HfCoSi (P4/nmm), Ni substituting for Co, 1 in 8; r²SCAN; density of states within about 0.4 eV of the Fermi level: 0.579 states/eV per atom
tetragonal Rh2PuSi2 (I4/mmm), Ga_Si defect, site fraction 1/10; HSE (remark: not the ground state); density of states within about 0.4 eV of the Fermi level: 0.322 states/eV per atom; spin polarisation near the Fermi level: 5.63 %; net spin moment of the cell: 26.41 μB; largest spin moment on one atom: 4.855 μB
fluorite-type PtAl2 (Fm-3m), Co substituting for Pt, 1 in 8; GGA-PBEsol; density of states within about 0.4 eV of the Fermi level: 0.429 states/eV per atom
NaPd3Ge2 (Imma), Cu substituting for Pd (site 2 of 2), 1 in 18; r²SCAN; density of states within about 0.4 eV of the Fermi level: 0.233 states/eV per atom
trigonal Al3AuY3Ge2 (P31m), Lu_Y defect, site fraction 1/9; GGA-PBEsol; density of states within about 0.4 eV of the Fermi level: 0.450 states/eV per atom
hexagonal Ag2Au3Sr (P6/mmm); r2SCAN+D4+SOC; density of states within about 0.4 eV of the Fermi level: 0.371 states/eV per atom
Zr3Te2Se (Cmcm); DFT-LDA; density of states within about 0.4 eV of the Fermi level: 0.514 states/eV per atom
monoclinic InZn12 (C2/m); GGA-PBEsol; density of states within about 0.4 eV of the Fermi level: 0.325 states/eV per atom
monoclinic Ga7Fe5Sc (Cm), neutral Vac_Fe defect (next to 4 Fe and 6 Ga), simulation box of 26 atoms; r²SCAN; density of states within about 0.4 eV of the Fermi level: 0.436 states/eV per atom; spin polarisation near the Fermi level: -21.80 %; net spin moment of the cell: 20.8 μB; largest spin moment on one atom: 2.704 μB
Ti3Ta2NbRu6 (P4mm), W substituting for Ta (site 2 of 2), 1 in 4; DFT-LDA; density of states within about 0.4 eV of the Fermi level: 0.853 states/eV per atom
hexagonal Zn2Ca2SiGe (P-6m2), neutral Vac_Ca defect, simulation box of 24 atoms; DFT-LDA; density of states within about 0.4 eV of the Fermi level: 0.402 states/eV per atom
tetragonal AuPt5 (P4/mmm), Al_Pt defect (site 3 of 3), site fraction 1/20; r2SCAN+rVV10; density of states within about 0.4 eV of the Fermi level: 1.083 states/eV per atom
cubic Cr3As (Pm-3n), neutral H_i defect, simulation box of 32 atoms; rev-vdW-DF2; density of states within about 0.4 eV of the Fermi level: 0.914 states/eV per atom
cubic IrMoV2 (Fm-3m), Sn_V defect, site fraction 1/16; GGA-PBEsol; density of states within about 0.4 eV of the Fermi level: 1.047 states/eV per atom
HfN (P63/mmc), neutral N vacancy, 36-atom cell; GGA-PBEsol; density of states within about 0.4 eV of the Fermi level: 0.261 states/eV per atom
tetragonal SnNiSrGe2 (I4mm), neutral Sn_Ge defect, simulation box of 25 atoms; HSE; density of states within about 0.4 eV of the Fermi level: 0.297 states/eV per atom